With r²SCAN+rVV10, we obtain for La4SbNSe2 (Cmcm) a La 5d projected DOS at the Fermi level (states/eV per La atom) of 0.87, a La 4f projected DOS at the Fermi level (states/eV per La atom) of 0.11, a Sb 5s projected DOS at the Fermi level (states/eV per Sb atom) of 0.013, a Sb 5p projected DOS at the Fermi level (states/eV per Sb atom) of 0.051, a N 2p projected DOS at the Fermi level (states/eV per N atom) of 0.14 and a Se 4p projected DOS at the Fermi level (states/eV per Se atom) of 0.043.

With r²SCAN+rVV10, we obtain for LaAgBi2 (P4/nmm) an average interband ε₂ between 800 and 2500 nm of 13.

Calculations on Y2IrPd (P4/mmm) with r2SCAN meta-GGA yield a N(EF) of 0.43 per eV per atom.

With r2SCAN meta-GGA, we obtain for CuCm4O7 (C2/m) a cell volume per atom of 14.0 A^3/atom.

With r²SCAN+rVV10, we obtain for C5H8N4OS (P21/c) a distance to the convex hull of 186 meV per atom, a cohesive energy of 4.51 eV/atom and a density of 1.56 g cm⁻³.

Calculations on Ag3AuIn2 (Cmmm) with r2SCAN meta-GGA yield a N(EF) of 0.30 per eV per atom.

Calculations on Sc4PtAu3 (Pmm2) with r2SCAN meta-GGA yield a 400–700 nm absorption cross section per volume of a sphere in water in the small-particle limit of 23 μm²/μm³ and a 700–1350 nm absorption cross section per volume of a sphere in water in the small-particle limit of 5.5 μm²/μm³.

With r2SCAN meta-GGA, we obtain for orthorhombic CaBi4Ti4O15 a bulk modulus of 92.1 GPa.

With r2SCAN meta-GGA, we obtain for MgCoRuSn (F-43m) a Co 3d PDOS per atom integrated over occupied states of 8.0, a cobalt 3d band centre (filled states only, Fermi level at zero) of -1.68 eV, a Ru 4d PDOS per atom integrated over occupied states of 7.9, a ruthenium 4d band centre (filled states only, Fermi level at zero) of -1.90 eV, a Sn 5s PDOS per atom integrated over occupied states of 1.4 and a tin 5s band centre (filled states only, Fermi level at zero) of -8.44 eV.

With r2SCAN meta-GGA, we obtain for CrMnRh2 (P4/mmm) a mean Bader basin volume V_Bader of Cr of 10.4 Å^3, a mean Bader basin volume V_Bader of Mn of 10.6 Å^3 and a mean Bader basin volume V_Bader of Rh of 16.7 Å^3.

Calculations on AgSe2 (Pnnm) with r2SCAN meta-GGA yield an Ag 4d projected DOS at the Fermi level (states/eV per Ag atom) of 0.22 and a Se 4p projected DOS at the Fermi level (states/eV per Se atom) of 0.53.

With r2SCAN meta-GGA, we obtain for YMg5Ni (Cmcm) a cell volume per atom of 21.3 A^3/atom.

With r2SCAN meta-GGA, we obtain for BaAu4In2 (I4/mmm) a C11 of 124 GPa, a C12 of 58.6 GPa, a C13 of 47.2 GPa, a C33 of 113 GPa, a C44 of 10.9 GPa and a C66 of 14.5 GPa.

Calculations on InPO4·H2O (P-1) with HSE06 hybrid DFT yield a theoretical direct band gap of 5.68 eV and a theoretical band gap with SOC of 5.53 eV.

With r2SCAN meta-GGA, we obtain for Ti4NbN2 (R-3m) a cell volume per atom of 13.3 A^3/atom.

With r2SCAN meta-GGA, we obtain for RhPd6Cu (P4/mmm) a mean Bader basin volume V_Bader of Rh of 14.7 Å^3, a mean Bader basin volume V_Bader of Pd of 15.0 Å^3 and a mean Bader basin volume V_Bader of Cu of 11.3 Å^3.

With r2SCAN meta-GGA, we obtain for Y2TiIr4P3 (P-4m2) an average Y Bader charge of 1.79 e, an average Ti Bader charge of 1.41 e, an average Ir Bader charge of -0.95 e and an average P Bader charge of -0.39 e.

With r2SCAN meta-GGA, we obtain for La2RhIrAs2O2 (P-4m2) a La 5d projected DOS at the Fermi level (states/eV per La atom) of 0.16, a La 4f projected DOS at the Fermi level (states/eV per La atom) of 0.066, a Rh 4d projected DOS at the Fermi level (states/eV per Rh atom) of 0.78, an Ir 5d projected DOS at the Fermi level (states/eV per Ir atom) of 0.76, an As 4s projected DOS at the Fermi level (states/eV per As atom) of 0.005 and an As 4p projected DOS at the Fermi level (states/eV per As atom) of 0.38.

With r2SCAN meta-GGA, we obtain for Na6BaO4 (P42/nmc) a Ba 5p PDOS per atom integrated over occupied states of 5.9, an occupied Ba 5p band center relative to the valence band maximum of -10.54 eV, an O 2p PDOS per atom integrated over occupied states of 5.4 and an occupied O 2p band center relative to the valence band maximum of -0.73 eV.

Calculations on CoPt6Ge (Fmmm) with r2SCAN meta-GGA yield a N(EF) of 0.67 per eV per atom.

Calculations on Y5Al2Sb2 (Cmce) with r²SCAN+rVV10 yield a resistivity–mean free path product along the worst axis of 104 ×10⁻¹⁶ Ω m² and a spin polarisation of the current of 52 %.

With r²SCAN+rVV10, we obtain for ordered SnTe0.5Se1.5 (Pmn21) a mean Bader basin volume V_Bader of Sn of 17.7 Å^3, a mean Bader basin volume V_Bader of Te of 36.4 Å^3 and a mean Bader basin volume V_Bader of Se of 31.7 Å^3.

Calculations on Ni4Pt5 (I4/mmm) with r2SCAN meta-GGA yield an unsigned on-site spin magnetic moment (Ni, w/ SOC) of 0.97 μB, an unsigned on-site spin magnetic moment (Pt, w/ SOC) of 0.36 μB and a net spin magnetic moment including spin–orbit interaction of 5.38 μB per formula unit.

Calculations on NaCoFeF6 (P-31c) with r²SCAN+U yield a largest magnetic moment from the spin density integrated over an atomic sphere of 4.10 μB.

With r2SCAN meta-GGA, we obtain for Ca2(C2O4)Cl2·2H2O (C2/m) an electron effective mass of 4.00 m_0.

Calculations on Ra2PbCeO6 (R-3) with HSE06 hybrid DFT yield a theoretical electronic band gap of 3.67 eV.

Calculations on Ca4GaSn3 (Pmm2) with r2SCAN meta-GGA yield a Ga 4s PDOS per atom integrated over occupied states of 1.5, a gallium 4s band centre (filled states only, Fermi level at zero) of -5.86 eV, a Ga 4p PDOS per atom integrated over occupied states of 2.9, a gallium 4p band centre (filled states only, Fermi level at zero) of -1.69 eV, a Sn 5s PDOS per atom integrated over occupied states of 1.6 and a tin 5s band centre (filled states only, Fermi level at zero) of -7.44 eV.

Calculations on La2WO6 (P212121) with r2SCAN meta-GGA yield a compression modulus of 119 GPa.

Calculations on Tutton salt Rb2Cu(SO4)2·6H2O with r2SCAN meta-GGA yield a shortest H–O bond length of 0.98 Å, a shortest S–O bond length of 1.47 Å, a shortest Cu–O bond length of 1.95 Å and a shortest Rb–O bond length of 2.94 Å.

With r²SCAN + SOC, we obtain for C2H6TeSBr4 (P-1) a magnitude of the valence-band spin splitting of 0.00 meV, a linear-in-k valence-band spin-splitting parameter of 0.00 eV Å, a spin splitting ΔCB of 0.00 meV and a spin-splitting coefficient α for conduction electrons of 0.00 eV Å.

Calculations on Ba3CdPtO6 (R-3c) with r2SCAN meta-GGA yield an O 2p PDOS per atom integrated over occupied states of 5.2 and an occupied O 2p band center relative to the valence band maximum of -2.51 eV.

Calculations on Y2ZnTiO6 (P21/c) with r2SCAN meta-GGA yield a compression modulus of 185 GPa.